inverse perovskite strontium lithium hydride by PBEsol => G_VRH 49.65 GPa, Young's modulus (Voigt–Reuss–Hill average) 109.6 GPa, elastic stiffness coefficient c11 116.1 GPa, elastic stiffness coefficient c12 11.10 GPa, elastic stiffness coefficient c44 47.85 GPa
Al1 As4 Ga4 Sb1 (Imm2, #44), under uniaxial strain of -2.4% in the [001] direction by PBE+D4 => E_strained − E_unstrained 2.873 meV per atom, uniaxial stress (tension positive) -1.571 GPa
barium strontium zirconium oxide (BaSr2Zr3O9) (Cmmm, #65) by WC => conduction-band effective mass 0.48 mₑ
BaSrZr2O6 (I-42m) by PBEsol => conduction-band effective mass 0.72 mₑ
sodium magnesium phosphide (NaMgP) (P63mc, #186), (0001)-plane biaxial strain: +1.5% by PBEsol => volume 25.2 A^3/atom
spinel Sn3N4 (Fd-3m), at 6 GPa by r2SCAN => conduction-band effective mass 0.14 mₑ
Mg5Cd3S8 (P-42m) by PET-MAD-S 1.6 (machine-learned potential) => bulk modulus B 59 GPa
Mo4IrPt2Ag intermetallic (Pmm2, #25), ε_biax = +1.5% in the (001) plane, all other strains zero by MACE-MPA-0 (machine-learned potential) => E_strained − E_unstrained 13.04 meV per atom, average in-plane stress (tensile positive) 8.548 GPa